Computed values

the aqueous cleavage of the Ge-Si bond of Ge(SiH3)3-SiH3 (a cluster model of SiGe) by OH⁻, 3 further explicit waters, etchant at 1 mol/L, direct path with no adduct | ωB97M-V/C-PCM//B3LYP-D4 (remark: this method missed its lab check; ωB97M-V's barriers for Ge and SiGe are far above those from measured etch rates) | Gibbs energy of activation at 25 °C taken as the largest increase from the reactants or any preceding minimum 130.2 kJ mol⁻¹ | per-bond log10 TST rate (rate in s⁻¹) for 1 M etchant at T = 25 °C -10.0
aqueous cleavage of the Ti-N bond of Ti(NH2)3-NHTi(NH2)3 (a cluster model of a nitrogen-rich nitride of Ti) by acid hydrolysis with H3O⁺, hydrolysis in 1 M etchant with 3 extra explicit solvent waters | ωB97M-V/C-PCM//B3LYP-D4 (remark: this method missed its lab check; the metal has fewer neighbors than in many solids, so may react far more easily than its film; the metal may hold too few waters; ωB97M-V's barriers on metals are below measured ones; forms with a further bridge, which can be much lower, were left out) | Gibbs energy of activation at 25 °C taken as the largest increase from the reactants or any preceding minimum 46.0 kJ mol⁻¹ | per-bond log10 TST rate (rate in s⁻¹) for 1 M etchant at T = 25 °C 4.7
aqueous Ge-Si scission with HF₂⁻ as the etching species (GeH(GeH₃)₂-SiH₃ cluster for SiGe), 3 extra explicit H2O, [etchant] = 1 M, direct, adduct-free alternative to the lowest pathway found | LC-ωPBE-D3(BJ)/SMD//B3LYP-D4 (remark: this method missed its lab check; ωB97M-V's barriers for Ge and SiGe are far above those from measured etch rates) | Gibbs energy of activation at 25 °C taken as the largest increase from the reactants or any preceding minimum 196.1 kJ mol⁻¹
the aqueous oxidation of the Ge-Si bond of Ge(GeH3)(SiH3)(OH)-SiH3 (a cluster model of SiGe) by H2O2, 3 further explicit waters, etchant at 1 mol/L, an alternative to the lowest path found, multistep oxidation | r2SCAN-D4/SMD//B3LYP-D4 (remark: this method missed its lab check; rough, as a constrained structure stands in for a saddle; ωB97M-V's barriers for Ge and SiGe are far above those from measured etch rates) | Gibbs energy of activation at 25 °C taken as the largest increase from the reactants or any preceding minimum 73.4 kJ mol⁻¹
aqueous cleavage of the Si-Si bond of Si(OSiH3)(SiH3)2-SiH3 (a cluster model of silicon under its native oxide) by water, +3 explicit H2O, pure H2O, associative | r2SCAN-D4/SMD//B3LYP-D4 (remark: this method missed its lab check; a lower path may exist) | Gibbs energy of activation at 25 °C taken as the largest increase from the reactants or any preceding minimum 106.5 kJ mol⁻¹ | log10 k (Eyring, per bond, k in s⁻¹, 25 °C, pure water) -5.9
cleavage of the Si–O bond in the Ga silicate model cluster Si(OH)₃-OGa(OH)₂(H₂O) by aqueous HF, associative pathway, 3 additional explicit waters, etchant concentration 1 mol/L | ωB97M-V/C-PCM//B3LYP-D4 (remark: this method missed its lab check; the metal has fewer neighbors than in many solids, so may react far more easily than its film; the metal may hold too few waters; forms with a further bridge, which can be much lower, were left out) | Gibbs energy of activation at 25 °C taken as the largest increase from the reactants or any preceding minimum 45.7 kJ mol⁻¹ | per-bond log10 TST rate (rate in s⁻¹) for 1 M etchant at T = 25 °C 4.8
aqueous reaction of water with the SiGe model cluster Ge(OH)₃-SiH₃ that breaks the Ge–Si bond, extra explicit H2O: 3, medium: pure water, mechanism: direct with no adduct, not the lowest path found | LC-ωPBE-D3(BJ)/SMD//B3LYP-D4 (remark: this method missed its lab check; ωB97M-V's barriers for Ge and SiGe are far above those from measured etch rates) | Gibbs energy of activation at 25 °C taken as the largest increase from the reactants or any preceding minimum 184.4 kJ mol⁻¹
aqueous reaction of water with the SiGe model cluster GeH(GeH₃)(SiH₃)-SiH₃ that breaks the Ge–Si bond, direct pathway with no adduct intermediate, in pure water, 3 extra water molecules treated explicitly | ωB97M-V/SMD//B3LYP-D4 (remark: this method missed its lab check; ωB97M-V's barriers for Ge and SiGe are far above those from measured etch rates) | Gibbs energy of activation at 25 °C taken as the largest increase from the reactants or any preceding minimum 196.2 kJ mol⁻¹ | log10 k (Eyring, per bond, k in s⁻¹, 25 °C, pure water) -21.6
aqueous cleavage of the Si-O bond of SiF3-OSO2OH (a cluster model of SiO2 in sulfuric acid) by HF, 3 added explicit waters, c(etchant) = 1 mol/L, associative path instead of the lowest path located | LC-ωPBE-D3(BJ)/SMD//B3LYP-D4 (remark: this method missed its lab check) | Gibbs energy of activation at 25 °C taken as the largest increase from the reactants or any preceding minimum 20.5 kJ mol⁻¹
aqueous cleavage of the Si-N bond of Si(OH)3-NH2 (a cluster model of silicon nitride) by NH2OH (by its O), 3 added explicit waters, c(etchant) = 1 mol/L, associative path instead of the lowest path located | PBE0-D3(BJ)/SMD//B3LYP-D4 (remark: this method missed its lab check; ωB97M-V's Si-N barriers are far below those from measured etch rates) | Gibbs energy of activation at 25 °C taken as the largest increase from the reactants or any preceding minimum 49.0 kJ mol⁻¹
the aqueous cleavage of the Si-C bond of Si(OH)F2-CH2SiH3 (a cluster model of SiC or SiCO) by OH⁻, 3 further explicit waters, etchant at 1 mol/L, associative path | ωB97M-V/SMD//B3LYP-D4 (remark: this method missed its lab check) | Gibbs energy of activation at 25 °C taken as the largest increase from the reactants or any preceding minimum 127.6 kJ mol⁻¹ | per-bond log10 TST rate (rate in s⁻¹) for 1 M etchant at T = 25 °C -9.6 | log10 k_Eyring (second order, per bond, k in L mol⁻¹ s⁻¹, dilute limit, 25 °C) -2.9
water attack on Si(GeH₃)₂(OH)–H (molecular model of SiGe) with Si–H bond scission in the aqueous phase, +3 explicit H2O, pure H2O, associative | LC-ωPBE-D3(BJ)/SMD//B3LYP-D4 (remark: this method missed its lab check) | Gibbs energy of activation at 25 °C taken as the largest increase from the reactants or any preceding minimum 103.1 kJ mol⁻¹ | log10 k (Eyring, per bond, k in s⁻¹, 25 °C, pure water) -5.3
aqueous cleavage of the Si-Si bond of SiH-Si across the dimer of a nine-atom cage cut from Si(100) and capped with H (a cluster model of silicon) by F⁻, 3 added explicit waters, c(etchant) = 1 mol/L, associative path instead of the lowest path located | ωB97M-V/SMD//B3LYP-D4 (remark: this method missed its lab check; rough, as a constrained structure stands in for a saddle) | Gibbs energy of activation at 25 °C taken as the largest increase from the reactants or any preceding minimum 83.5 kJ mol⁻¹
aqueous oxidation of the Si-Si bond of Si(OSiH3)(SiH3)2-SiH3 (a cluster model of silicon under its native oxide) by HO2⁻, stepwise oxidation mechanism, 3 additional explicit waters, etchant concentration 1 mol/L | ωB97M-V/C-PCM//B3LYP-D4 (remark: this method missed its lab check; rough, as its top isn't a saddle) | Gibbs energy of activation at 25 °C taken as the largest increase from the reactants or any preceding minimum 27.8 kJ mol⁻¹ | per-bond log10 TST rate (rate in s⁻¹) for 1 M etchant at T = 25 °C 7.9
the aqueous cleavage of the Si-N bond of Si(OH)-NH at a corner of the cage Si4(NH)6, whose other corners bear H (a cluster model of silicon nitride) by HF, 3 further explicit waters, etchant at 1 mol/L, an alternative to the lowest path found, associative path | ωB97M-V/C-PCM//B3LYP-D4 (remark: this method missed its lab check; ωB97M-V's Si-N barriers are far below those from measured etch rates) | Gibbs energy of activation at 25 °C taken as the largest increase from the reactants or any preceding minimum 56.9 kJ mol⁻¹
aqueous Al-O scission with HCl as the etching species (AlF₂(H₂O)-OAl(OH)₂(H₂O) cluster for Al₂O₃), via initial addition of the incoming ligand to the metal, 1 M etchant as a preformed complex, 3 added explicit waters | ωB97M-V/SMD//B3LYP-D4 (remark: this method missed its lab check; the metal has fewer neighbors than in many solids, so may react far more easily than its film; the metal may hold too few waters; ωB97M-V's barriers on metals are below measured ones; forms with a further bridge, which can be much lower, were left out) | Gibbs energy of activation at 25 °C taken as the largest increase from the reactants or any preceding minimum 44.6 kJ mol⁻¹ | log10 of the reaction rate per bond in 1/s from the Eyring equation at 25 °C with the preassociated etchant complex at 1 M 5.0
aqueous reaction of water with the SiO₂ model cluster Si(OH)F₂-OSiH₃ that breaks the Si–O bond, +3 explicit H2O, pure H2O, associative | LC-ωPBE-D3(BJ)/SMD//B3LYP-D4 (remark: this method missed its lab check) | Gibbs energy of activation at 25 °C taken as the largest increase from the reactants or any preceding minimum 45.6 kJ mol⁻¹ | log10 k (Eyring, per bond, k in s⁻¹, 25 °C, pure water) 4.8
rupture of the Si–N linkage of Si(NH₂)F₂–NH₂ (a molecular model of silicon nitride) on reaction with the F⁻ ion in water, associative pathway, 3 additional explicit waters, etchant concentration 1 mol/L | DLPNO-CCSD(T)/CBS//B3LYP-D4 plus ωB97M-V/SMD solvation (remark: this method missed its lab check; ωB97M-V's Si-N barriers are far below those from measured etch rates) | Gibbs energy of activation at 25 °C taken as the largest increase from the reactants or any preceding minimum 61.5 kJ mol⁻¹ | per-bond log10 TST rate (rate in s⁻¹) for 1 M etchant at T = 25 °C 2.0
reaction of H₃O⁺(aq) with the SiGe model cluster GeH₂(SiH₃)-OH that hydrolyzes the Ge–O bond, associative pathway, 3 additional explicit waters, etchant concentration 1 mol/L | PBE0-D3(BJ)/SMD//B3LYP-D4 (remark: this method missed its lab check) | Gibbs energy of activation at 25 °C taken as the largest increase from the reactants or any preceding minimum 31.4 kJ mol⁻¹ | per-bond log10 TST rate (rate in s⁻¹) for 1 M etchant at T = 25 °C 7.3
HF-mediated hydrolytic cleavage of the Si–Si bond of the silicon model cluster Si(OH)₃-SiH₃ in water, associative pathway, 3 additional explicit waters, etchant concentration 1 mol/L | DLPNO-CCSD(T)/CBS//B3LYP-D4 plus ωB97M-V/SMD solvation (remark: this method missed its lab check) | Gibbs energy of activation at 25 °C taken as the largest increase from the reactants or any preceding minimum 119.7 kJ mol⁻¹ | per-bond log10 TST rate (rate in s⁻¹) for 1 M etchant at T = 25 °C -8.2
H₃PO₄-facilitated rupture of the Si–N linkage Si(NH₂)₂-NH by H2O in a cyclic Si(NH₂)₂NH(SiH₂NH) cluster model of silicon nitride under aqueous conditions, etchant conc. 1 M, 3 added explicit waters, 2nd alternate to the lowest path located, associative type | LC-ωPBE-D3(BJ)/SMD//B3LYP-D4 (remark: this method missed its lab check; ωB97M-V's Si-N barriers are far below those from measured etch rates) | Gibbs energy of activation at 25 °C taken as the largest increase from the reactants or any preceding minimum 34.9 kJ mol⁻¹
aqueous Si-N scission with H₃PO₄ as the etching species (Si(OH)₃-N(CH₃)₂ cluster for SiCN), associative pathway, 3 additional explicit waters, etchant concentration 1 mol/L | PBE0-D3(BJ)/SMD//B3LYP-D4 (remark: this method missed its lab check; ωB97M-V's Si-N barriers are far below those from measured etch rates) | Gibbs energy of activation at 25 °C taken as the largest increase from the reactants or any preceding minimum 26.5 kJ mol⁻¹ | per-bond log10 TST rate (rate in s⁻¹) for 1 M etchant at T = 25 °C 8.2
aqueous In-O scission with H₃PO₄ as the etching species (In(OH)F(H₂O)-OIn(OH)₂(H₂O) cluster for In₂O₃), 3 extra explicit H2O, [etchant] = 1 M, incoming ligand coordinates to the metal first | PBE0-D3(BJ)/SMD//B3LYP-D4 (remark: this method missed its lab check; the metal has fewer neighbors than in many solids, so may react far more easily than its film; the metal may hold too few waters; ωB97M-V's barriers on metals are below measured ones; forms with a further bridge, which can be much lower, were left out) | Gibbs energy of activation at 25 °C taken as the largest increase from the reactants or any preceding minimum 38.0 kJ mol⁻¹ | per-bond log10 TST rate (rate in s⁻¹) for 1 M etchant at T = 25 °C 6.1
aqueous Si-O scission with NH₃ as the etching species (Si(OSiH₃)₂(OH)-OSiH₃ cluster for SiO₂), 3 added explicit waters, c(etchant) = 1 mol/L, associative path instead of the lowest path located | ωB97M-V/C-PCM//B3LYP-D4 (remark: this method missed its lab check) | Gibbs energy of activation at 25 °C taken as the largest increase from the reactants or any preceding minimum 125.1 kJ mol⁻¹